First-principles data

With r2SCAN+rVV10, we obtain for Y₃NiSn₂ (Pnma, orthorhombic) a width of the hyperbolic range of photon energy of 0.00 eV, a chroma C* of 5, a lightness L* of 74, a redness a* of -1, a yellowness b* of 5 and a least plasma energy over polarisations of 1.19 eV.
With r2SCAN+rVV10, we obtain for Al₂SbAs (P4̄m2, tetragonal) a lattice thermal conductivity along a at 300 K by the Boltzmann equation in r2SCAN of 54.32 W/(m K), a lattice thermal conductivity along b at 300 K by the Boltzmann equation in r2SCAN of 54.32 W/(m K), a lattice thermal conductivity along c at 300 K by the Boltzmann equation in r2SCAN of 44.38 W/(m K), a free path beyond which half of the heat is carried at 300 K by the Boltzmann equation in r2SCAN of 273.9 nm, a mean lattice thermal conductivity with one isotope of each element at 300 K by the Boltzmann equation in r2SCAN of 52.18 W/(m K) and a share of the heat-carrying phonons' scattering that is by four-phonon collisions at 300 K by the Boltzmann equation in r2SCAN of 17.0 %.